Computed values

At the HISS level, V_O+2H near the interface of a-HfO$_2$ on a-SiO$_2$ (model 2) (1.0 Å from interface 1 on the amorphous HfO$_2$ side) (remark: one site in one model; a metastable level in HSE06; the same calculation in HSE06 missed its lab check) shows an E(+2/+1) − E$_V$, with E$_V$ of amorphous HfO$_2$ of 5.36 eV and an E(+1/0) − E$_V$, with E$_V$ of amorphous HfO$_2$ of 2.32 eV.

At the DFT-r2SCAN level, an O vacancy with added N near the interface of amorphous HfO2 on amorphous Al2O3 (0.1 Å into the amorphous Al2O3 from interface 1) (remark: one site in one model; a metastable level in HSE06; includes a wider rearrangement of the stack; the same calculation in HSE06 missed its lab check) shows an E(0/-1) − E$_V$, with E$_V$ of amorphous HfO$_2$ of 1.43 eV.